Calculated properties

- InAlO3 (space group R3c), (11-20) surface, 5.2 Å film: PBE E_vac − E_CBM 4.84 eV
- ordered GaP0.5Sb0.5 (space group P3m1, trigonal), neutral Ga-on-P antisite, supercell size: 36 atoms, reference: pure elements: SevenNet-0 (machine-learned potential) ΔEf 1.09 eV
- CoCuSi2, (010) film, about 11 Å thick (on the ordered crystal's own axes), with Au for the outermost Cu: PBE work function Φ 4.32 eV
- TaMo (space group Pm-3m), (110) surface, 4.5 Å film: PET-OMAD-S (machine-learned potential) E_surf 2.84 J m-2
- In2TeSe (space group P3m1), sheet, 1 layer: HSE06@PBE (remark: doubtful) E_vac − E_CBM 4.23 eV
- alpha-cristobalite GeO2 (space group P41212), B substituting for Ge, 1 in 8: PBEsol+D3(BJ) net magnetic moment of the simulation cell (spin only) 1 μ_B, largest on-site spin moment 0.287 μ_B
- ordered Mg0.5Zn0.5O (space group P3m1, trigonal), (11-20) surface, 9.8 Å thick film: revPBE (remark: doubtful: it includes the strain energy of another functional's geometry) E_surf 1.18 J m-2
- FeRh, slab model of the (110) surface, thickness ≈ 10 Å, Zr substituted for the outermost Fe: LDA work function Φ 3.77 eV
- Janus PtSSe (space group P3m1, trigonal): LDA (remark: doubtful) N(E) within ~0.2 eV of EF 0.176 states/eV per atom
- ordered In0.75Ga0.25Te (space group I-42m, tetragonal): r2SCAN calculated Eg 0.16 eV
- ordered Si0.5Ge0.5 (space group R3m, rhombohedral), neutral vacant Ge site (site 1 of 4), germanium-rich, 32 atoms/cell: MS2 (remark: doubtful: it includes the strain energy of another functional's geometry) ΔEf 3.84 eV
- TiSi, slab model of the (100) surface, thickness ≈ 10 Å, Al substituted for the outermost Si: PBEsol work function Φ 3.39 eV
- Au2CdHfSn2 (space group R3m, rhombohedral), (11-20) surface, 9.2 Å thick film: PET-OMAD-S (machine-learned potential) E_surf 1.07 J m-2
- ZrSn2S4Se2 (space group P3m1), Hf substituting for Zr, 1 in 4: PBE+D3(BJ) substitution energy E_sub -0.03 eV
- Hg2ZnS3 (space group Imm2, orthorhombic): r2SCAN volume 23.6 A^3/atom
- Ti4Nb3Al9 (space group P4/mmm, tetragonal), neutral vacant Nb site (site 2 of 2), supercell size: 32 atoms, reference: pure elements: LDA (remark: doubtful: it includes the strain energy of another functional's geometry) ΔEf 1.97 eV
- SnSi2CGe2 (space group Imm2, orthorhombic), (100) surface, 3.8 Å thick film: PBEsol calculated Eg 0.81 eV
- Ga2AlBAs4 (space group Pm, monoclinic): PBE bulk modulus B0 74 GPa
- LiAgSe (space group P21, monoclinic), (100) surface, 4.1 Å thick film: PBEsol mean nearest-neighbour (NN) spacing 2.507 Å, film thickness (nucleus to nucleus) 3.264 Å, shortest interatomic contact 2.470 Å
- Zr2N2O (space group Cm, monoclinic): HSE06@PBE calculated Eg 2.92 eV
- Ga2InN3 (space group P-3m1, trigonal): PET-MAD-S 1.6 (machine-learned potential) volume 10.4 A^3/atom
- Mg4AsCl5 (space group P-62m): PBEsol static dielectric constant ε0 10.1
- Cu3AgI4 (space group P-43m, cubic): PBEsol highest Gamma-point phonon wavenumber of the calculated cell 151.0 cm^-1, energy of mixing ΔE_mix (reference states: CuI and AgI, both in space group F-43m) 10.00 meV per atom
- Sb4SSe2Te3 (space group Cm, monoclinic), freestanding sheet, 3L: LDA (remark: doubtful) E_vac − E_CBM 5.17 eV